When cubic ZrSi (space group Fm3̄m, No. 225) is calculated with DFT (r2SCAN), the elastic stiffness c44 is 27.50 GPa, the ν_H is 0.312, the aggregate compressional wave velocity V_P is 6.031 km s⁻¹, the transverse wave speed c_T in a polycrystalline solid is 3.154 km s⁻¹ and the Debye temperature Θ_D from the average sound velocity is 388.8 K.

When cubic HgPtTaLi (space group F4̄3m, No. 216) is calculated with DFT (PBEsol), the elastic stiffness c44 is 100.4 GPa, the ν_H is 0.353, the aggregate compressional wave velocity V_P is 3.998 km s⁻¹, the transverse wave speed c_T in a polycrystalline solid is 1.905 km s⁻¹ and the Debye temperature Θ_D from the average sound velocity is 254.9 K.

When tetragonal LiPdZr₄ (space group P4/mmm, No. 123) is calculated with PET-OMat-S (machine-learned potential), the elastic stiffness c44 is 49.79 GPa, the ν_H is 0.276, the aggregate compressional wave velocity V_P is 4.137 km s⁻¹, the transverse wave speed c_T in a polycrystalline solid is 2.302 km s⁻¹ and the Debye temperature Θ_D from the average sound velocity is 277.6 K.

We ran DFT (r2SCAN) on tetragonal Al₃RuMn₂ (space group P4/mmm, No. 123) (remark: doubtful) and found that its elastic stiffness c44 is 117.1 GPa, its ν_H is 0.225, its aggregate compressional wave velocity V_P is 6.489 km s⁻¹, its transverse wave speed c_T in a polycrystalline solid is 3.863 km s⁻¹ and its Debye temperature Θ_D from the average sound velocity is 533.7 K.

When rhombohedral In₂Al₃As₃Bi₂ (space group R3m, No. 160) is calculated with PET-OMat-S (machine-learned potential), the elastic stiffness c44 is 16.66 GPa, the ν_H is 0.334, the aggregate compressional wave velocity V_P is 3.455 km s⁻¹, the transverse wave speed c_T in a polycrystalline solid is 1.724 km s⁻¹ and the Debye temperature Θ_D from the average sound velocity is 186.7 K.

When cubic Pd₂MgAs (space group Fm3̄m, No. 225) is calculated with DFT (PBEsol), the elastic stiffness c44 is 48.40 GPa, the ν_H is 0.396, the aggregate compressional wave velocity V_P is 4.457 km s⁻¹, the transverse wave speed c_T in a polycrystalline solid is 1.847 km s⁻¹ and the Debye temperature Θ_D from the average sound velocity is 250.1 K.

When cubic RhVGe (space group F4̄3m, No. 216) is calculated with hybrid DFT (HSE06), the elastic stiffness c44 is 86.12 GPa, the ν_H is 0.339, the aggregate compressional wave velocity V_P is 6.007 km s⁻¹, the transverse wave speed c_T in a polycrystalline solid is 2.962 km s⁻¹ and the Debye temperature Θ_D from the average sound velocity is 395.1 K.

We ran PET-OMat-S (machine-learned potential) on tetragonal ZnAgCu₂ (space group P4/mmm, No. 123) and found that its elastic stiffness c44 is 63.33 GPa, its ν_H is 0.389, its aggregate compressional wave velocity V_P is 4.050 km s⁻¹, its transverse wave speed c_T in a polycrystalline solid is 1.728 km s⁻¹ and its Debye temperature Θ_D from the average sound velocity is 241.9 K.

When rhombohedral Nb₃TaC₃ (space group R3m, No. 160) is calculated with MACE-MPA-0 (machine-learned potential), the elastic stiffness c44 is 30.69 GPa, the ν_H is 0.379, the aggregate compressional wave velocity V_P is 6.359 km s⁻¹, the transverse wave speed c_T in a polycrystalline solid is 2.805 km s⁻¹ and the Debye temperature Θ_D from the average sound velocity is 405.9 K.

When BaCa3Zn2 (space group P4mm) is calculated with PET-OMat-S (machine-learned potential), the elastic stiffness c44 is 13.48 GPa, the ν_H is 0.223, the aggregate compressional wave velocity V_P is 3.463 km s⁻¹, the transverse wave speed c_T in a polycrystalline solid is 2.068 km s⁻¹ and the Debye temperature Θ_D from the average sound velocity is 211.4 K.

When Zr2ZnGa (space group P4/mmm) is calculated with MACE-MPA-0 (machine-learned potential), the elastic stiffness c44 is 70.55 GPa, the ν_H is 0.312, the aggregate compressional wave velocity V_P is 4.794 km s⁻¹, the transverse wave speed c_T in a polycrystalline solid is 2.505 km s⁻¹ and the Debye temperature Θ_D from the average sound velocity is 314.0 K.

We ran PET-MAD-S 1.6 (machine-learned potential) on tetragonal SnGa₂Te (space group I4̄2d, No. 122) and found that its elastic stiffness c44 is 28.97 GPa, its ν_H is 0.265, its aggregate compressional wave velocity V_P is 3.620 km s⁻¹, its transverse wave speed c_T in a polycrystalline solid is 2.047 km s⁻¹ and its Debye temperature Θ_D from the average sound velocity is 217.8 K.

We ran MACE-MPA-0 (machine-learned potential) on tetragonal CuIrSr₂C (space group P4/mmm, No. 123) and found that its elastic stiffness c44 is 11.12 GPa, its ν_H is 0.298, its aggregate compressional wave velocity V_P is 3.877 km s⁻¹, its transverse wave speed c_T in a polycrystalline solid is 2.080 km s⁻¹ and its Debye temperature Θ_D from the average sound velocity is 241.2 K.

We ran BEEF-vdW on ScIrRhGa (space group F-43m) and found that its elastic stiffness c44 is 89.53 GPa, its ν_H is 0.315, its aggregate compressional wave velocity V_P is 4.921 km s⁻¹, its transverse wave speed c_T in a polycrystalline solid is 2.558 km s⁻¹ and its Debye temperature Θ_D from the average sound velocity is 342.6 K.

When LiCaN (space group P42/mmc) is calculated with PET-OMat-S (machine-learned potential), the elastic stiffness c44 is 29.53 GPa, the ν_H is 0.260, the aggregate compressional wave velocity V_P is 7.226 km s⁻¹, the transverse wave speed c_T in a polycrystalline solid is 4.118 km s⁻¹ and the Debye temperature Θ_D from the average sound velocity is 546.1 K.

When cubic RuWTa₂ (space group F4̄3m, No. 216) is calculated with DFT (PBEsol), the elastic stiffness c44 is 103.7 GPa, the ν_H is 0.314, the aggregate compressional wave velocity V_P is 4.996 km s⁻¹, the transverse wave speed c_T in a polycrystalline solid is 2.600 km s⁻¹ and the Debye temperature Θ_D from the average sound velocity is 344.3 K.

When tetragonal AgZrGe₂ (space group P4/nmm, No. 129) is calculated with MACE-MPA-0 (machine-learned potential), the elastic stiffness c44 is 72.40 GPa, the ν_H is 0.267, the aggregate compressional wave velocity V_P is 5.249 km s⁻¹, the transverse wave speed c_T in a polycrystalline solid is 2.958 km s⁻¹ and the Debye temperature Θ_D from the average sound velocity is 372.3 K.

We ran PET-OMat-S (machine-learned potential) on rhombohedral In₃GaAsBi₃ (space group R3m, No. 160) and found that its elastic stiffness c44 is 12.50 GPa, its ν_H is 0.310, its aggregate compressional wave velocity V_P is 2.863 km s⁻¹, its transverse wave speed c_T in a polycrystalline solid is 1.503 km s⁻¹ and its Debye temperature Θ_D from the average sound velocity is 151.6 K.

We ran SevenNet-0 (machine-learned potential) on tetragonal MnLiCsTe₂ (space group I4̄m2, No. 119) (remark: not the ground state) and found that its elastic stiffness c44 is 6.05 GPa, its ν_H is 0.333, its aggregate compressional wave velocity V_P is 2.516 km s⁻¹, its transverse wave speed c_T in a polycrystalline solid is 1.259 km s⁻¹ and its Debye temperature Θ_D from the average sound velocity is 129.6 K.

We ran MACE-MPA-0 (machine-learned potential) on tetragonal Ni₈V (space group I4/mmm, No. 139) and found that its elastic stiffness c44 is 131.2 GPa, its ν_H is 0.307, its aggregate compressional wave velocity V_P is 6.237 km s⁻¹, its transverse wave speed c_T in a polycrystalline solid is 3.292 km s⁻¹ and its Debye temperature Θ_D from the average sound velocity is 491.8 K.

When InGaAlBSb4 (space group I-4) is calculated with PET-OMAD-S (machine-learned potential), the elastic stiffness c44 is 37.23 GPa, the ν_H is 0.273, the Vickers hardness predicted by an empirical model is 4.600 GPa, the aggregate compressional wave velocity V_P is 4.217 km s⁻¹, the transverse wave speed c_T in a polycrystalline solid is 2.357 km s⁻¹ and the Debye temperature Θ_D from the average sound velocity is 260.9 K.

When tetragonal ZrCdRbCsO₄ (space group I4̄, No. 82) is calculated with DFT (LDA), the elastic stiffness c44 is 13.45 GPa, the maximum phonon frequency at Γ (simulation cell) is 749.7 1/cm, the ν_H is 0.405, the aggregate compressional wave velocity V_P is 3.342 km s⁻¹, the transverse wave speed c_T in a polycrystalline solid is 1.333 km s⁻¹ and the Debye temperature Θ_D from the average sound velocity is 165.2 K.

We ran SevenNet-0 (machine-learned potential) on Y2ZnGeO6 (space group R-3) and found that its elastic stiffness c44 is 42.36 GPa, its ν_H is 0.332, its aggregate compressional wave velocity V_P is 5.940 km s⁻¹, its transverse wave speed c_T in a polycrystalline solid is 2.977 km s⁻¹ and its Debye temperature Θ_D from the average sound velocity is 438.0 K.

When tetragonal Ga₃Ru₂ (space group I4/mmm, No. 139) is calculated with DFT (PBEsol), the elastic stiffness c44 is 63.78 GPa, the ν_H is 0.331, the aggregate compressional wave velocity V_P is 5.377 km s⁻¹, the transverse wave speed c_T in a polycrystalline solid is 2.701 km s⁻¹ and the Debye temperature Θ_D from the average sound velocity is 377.3 K.

When trigonal Zr₂Hf₂O (space group P3̄m1, No. 164) is calculated with SevenNet-l3i5 (machine-learned potential) (remark: doubtful: the cell is unstable against strain in DFT), the elastic stiffness c44 is 35.15 GPa, the ν_H is 0.384, the aggregate compressional wave velocity V_P is 4.427 km s⁻¹, the transverse wave speed c_T in a polycrystalline solid is 1.922 km s⁻¹ and the Debye temperature Θ_D from the average sound velocity is 247.1 K.

When hexagonal Al₂Rh₃Ba (space group P6/mmm, No. 191) is calculated with SevenNet-0 (machine-learned potential), the elastic stiffness c44 is 48.40 GPa, the ν_H is 0.345, the aggregate compressional wave velocity V_P is 4.607 km s⁻¹, the transverse wave speed c_T in a polycrystalline solid is 2.244 km s⁻¹ and the Debye temperature Θ_D from the average sound velocity is 283.8 K.

We ran HSE12 on tetragonal Nb₃V (space group P4/mmm, No. 123) and found that its elastic stiffness c44 is -16.01 GPa.

When ZrRu4Al3 (space group P4/mmm) is calculated with MACE-MPA-0 (machine-learned potential), the elastic stiffness c44 is 92.73 GPa, the ν_H is 0.272, the aggregate compressional wave velocity V_P is 6.354 km s⁻¹, the transverse wave speed c_T in a polycrystalline solid is 3.557 km s⁻¹ and the Debye temperature Θ_D from the average sound velocity is 480.6 K.

We ran MACE-MPA-0 (machine-learned potential) on hexagonal ordered BaZnSi₀.₅Sn₀.₅ (space group P6̄m2, No. 187) and found that its elastic stiffness c44 is 21.51 GPa, its ν_H is 0.266, its aggregate compressional wave velocity V_P is 3.654 km s⁻¹, its transverse wave speed c_T in a polycrystalline solid is 2.063 km s⁻¹ and its Debye temperature Θ_D from the average sound velocity is 219.8 K.

When hexagonal Zr₂CTe (space group P6₃/mmc, No. 194) is calculated with PET-MAD-S 1.6 (machine-learned potential), the elastic stiffness c44 is 99.72 GPa, the ν_H is 0.219, the aggregate compressional wave velocity V_P is 5.811 km s⁻¹, the transverse wave speed c_T in a polycrystalline solid is 3.484 km s⁻¹ and the Debye temperature Θ_D from the average sound velocity is 436.8 K.

When tetragonal PbZnP₂ (space group I4̄2d, No. 122) is calculated with DFT (PBEsol), the elastic stiffness c44 is 44.90 GPa, the ν_H is 0.277, the aggregate compressional wave velocity V_P is 4.301 km s⁻¹, the transverse wave speed c_T in a polycrystalline solid is 2.389 km s⁻¹ and the Debye temperature Θ_D from the average sound velocity is 276.7 K.

We ran PET-OMat-S (machine-learned potential) on tetragonal PtMgLaGe₂ (space group I4̄m2, No. 119) and found that its elastic stiffness c44 is 53.93 GPa, its ν_H is 0.272, its aggregate compressional wave velocity V_P is 4.337 km s⁻¹, its transverse wave speed c_T in a polycrystalline solid is 2.428 km s⁻¹ and its Debye temperature Θ_D from the average sound velocity is 294.5 K.